MACE-MPA-0 (machine-learned potential) gives the (100) surface of CoPt8 (I4/mmm) (8.2 Å film) an E_surf of 2.08 J/m^2.

HSE12s gives a BaRbBr3(100) slab (Pmmn) (7.3 Å slab) a calculated band-gap energy of 4.91 eV.

r2SCAN+D3(BJ)-ATM gives a substitutional Se impurity at the O site in α-PbO2-type germania (Pbcn) (sublattice concentration 1/16) an energy of substitution of 7.12 eV.

r²SCAN gives Co2Ru3 (P-3m1) a density of electronic states g(E) within roughly 0.2 eV on either side of the Fermi level of 0.949 states/eV per atom, a spin polarization near EF of -5.33 % and a largest on-site spin moment of 1.827 Bohr magnetons.